crystal; system; method; remark; result
La-doped tetragonal (P42/nmc) Hf0.5Zr0.5O2 with La on 12.5% of cation sites and compensating vacancies on 3.12% of O sites; Hf14Zr14La4O62 SQS supercell, one configuration, matched to the polar phase's (111) plane at -2% biaxial strain, own lowest-energy orientation; DFT (LDA); "not checked against measurements; the tetragonal cell is distorted, and is tetragonal only on average"; direction-averaged optical permittivity 5.28
wurtzite AlN co-doped with Zn (8.33% of cation sites) and Zr (8.33% of cation sites); (0001) film, ε_xx = ε_yy = -3%, single SQS cell (Al40Zn4Zr4N48); DFT (LDA); not checked against measurements; "a lattice parameter 3.052 Å; lattice parameter c 5.085 Å"
bare W(110) versus hydroxylated monoclinic ZrO2(-111), with 4.5 bridging OH per nm²; "initial uptake of tetrakis(dimethylamido)hafnium after the inhibitor aniline (100 Pa; a full layer wherever it stays), precursor at 10 Pa"; transition-state theory on optB88-vdW//r²SCAN+rVV10 (no better than guessing on published processes); "r2SCAN+rVV10 missed its lab check on sticking probabilities; first steps on ideal surfaces, not a film's selectivity; this approach missed its lab check on selectivity; uptake on W(110) is rough"; log10 uptake rate on W(110) minus log10 uptake rate on ZrO2 at 150 °C -4.1
otherwise H-covered Si(110); reaction Al(CH3)3(g) → Al(CH3)2* + CH3* (dissociative adsorption) at two bonded surface atoms (bare Si and bare Si), 1.25 nm² cell; r²SCAN+rVV10; the saddle may be that of another motion; "R(Al-Si) in the transition-state geometry, new bond 2.67 Å; R(C-Si) in the transition-state geometry, new bond 2.97 Å; transition-state interatomic distance of the Al–C bond broken in the reaction 2.02 Å; lower bound on the imaginary mode frequency at the first-order saddle point 55 1/cm"
hydrogen-passivated silicon (110) surface outside the reaction site; "reaction SiH3* + H* → SiH2* + H2(g) (elimination from an adsorbed fragment; the group's H leaves with the other site's H) at two bonded surface atoms (Ge-SiH3 and Ge-H), 1.25 nm² slab cell"; transition-state theory on r²SCAN+rVV10; "not checked against measurements; may be too high, as the path was followed without spin"; "log₁₀ of the first-order rate constant for barrier crossing at 400 °C, in s⁻¹ -3.9; log₁₀ of the first-order rate constant for barrier crossing at 600 °C, in s⁻¹ 0.0; log₁₀ of the first-order rate constant for barrier crossing at 800 °C, in s⁻¹ 2.4; log₁₀ of the first-order rate constant for barrier crossing at 1000 °C, in s⁻¹ 4.1"
polar orthorhombic (Pca21) Hf0.5Zr0.5O2 with Be on 3.12% of the cation sites and compensating vacancies on 1.56% of the O sites; (111) film, ε_xx = ε_yy = -2%, single SQS cell (Zr16Hf15BeO63); r²SCAN+rVV10; -; "average Bader charge of Be 1.77 e; average Bader charge of Hf 2.72 e; average Bader charge of Zr 2.68 e; average Bader charge of O -1.36 e"
wurtzite ZnO co-doped with Na (4.17% of cation sites) and Y (4.17% of cation sites); fully relaxed, single Zn44Na2Y2O48 SQS; DFT-r2SCAN; not checked against measurements; longitudinal wave velocity along the c axis at constant electric displacement 6.16 km/s
O-deficient, Ga-doped monoclinic Hf0.5Zr0.5O2 (P21/c), 6.25% of cation sites holding Ga and 1.56% of O sites empty for charge neutrality; Hf15Zr15Ga2O63 SQS supercell, one configuration, matched to the polar phase's (001) plane at +3% biaxial strain, own lowest-energy orientation; DFT (LDA); not checked against measurements; theoretical band gap (counting any defect levels) 3.68 eV
H2O* + I* → HI* + OH* on Si-terminated NbSi2(10-12); -; harmonic transition-state theory on r²SCAN+rVV10//rev-vdW-DF2; the same calculation in rev-vdW-DF2 missed its lab check on barriers; "log10 of the forward reaction rate per site in s⁻¹ at unit coverages and 200 °C 4.8; log10 of the forward reaction rate per site in s⁻¹ at unit coverages and 300 °C 6.0; log10 of the forward reaction rate per site in s⁻¹ at unit coverages and 400 °C 6.8; log10 of the reverse reaction rate per site in s⁻¹ at unit coverages and 300 °C 10.8"
the reactant complex of the gas-phase oxidative addition Ru(PhEt) + H2O → RuH(PhEt)(OH); "triplet; PhEt: ethylbenzene"; PW6B95-D3(BJ)//ωB97X-D3(BJ) (ωB97X-V for some structures); not checked against measurements; relative enthalpy at 298 K (vs. separated reactants) -44.3 kJ/mol
α-cristobalite SiO2(101) with 4.9 Q³ silanols/nm²; "C atom (in C6H16NSi; bonded to 2 H, N and C; one of 2 alike) of the adsorbed product of the step O-H* + SiMe3(NEt2) → O-SiMe2(NEt2)* + CH4, adsorbed at a surface density of 0.61 × 10¹⁴ per cm²"; PBEsol ΔSCF on r²SCAN+rVV10 geometries; "not checked against measurements; the product may have lower forms"; core-level C 1s binding-energy shift (relative to C bonded to 2 H, N and C in gaseous SiMe3(NEt2)) -0.03 eV
gaseous NiHF; name: fluorohydridonickel; ωB97M-V//ωB97X-D3(BJ); -; energy change on structural relaxation of the anion after vertical electron attachment -0.13 eV
amorphous ternary oxide containing gallium and zinc in a mole ratio of 1 to 2; "Zn atom (bonded to 4 O; 3.66 Å from the defect) at interstitial H (charge +1; as a hydroxyl; nearest metals Zn at 2.5 Å, Zn at 2.7 Å, Zn at 2.8 Å, Ga at 2.8 Å and Ga at 3.1 Å)"; LAK on r²SCAN geometries; "such values missed their lab check; a learned potential made the glass; includes a lasting rearrangement of the glass"; ⁶⁷Zn NMR quadrupolar coupling parameter C_Q -17.7 MHz
the gas-phase dissociation C3H8 → nPr + H; parent molecule: propane; CCSD(T)//ωB97X-D3(BJ); not checked against measurements; D_0 4.29 eV
adlayer of MeCp on Si-terminated ZrSi2(021) (axes c < a < b); simulation cell of 1.53 nm² in the surface plane; optB88-vdW//rev-vdW-DF2; not checked against measurements; average formation energy per adsorbate at a coverage of 4.6 nm⁻², relative to gas-phase CH4 and H2 6.02 eV
cubic MgO (210) slab model (rock salt, Fm-3m, 9 cation layers, no substrate); before adsorption; r²SCAN+rVV10; not checked against measurements; "tensile (+) or compressive (−) surface stress along the cell's 4.19 Å axis 4.85 N/m; in-plane surface stress normal to the 4.19 Å lattice vector (positive = tensile) -1.91 N/m; absolute shear surface stress along the 4.19 Å lattice vector 0.00 N/m"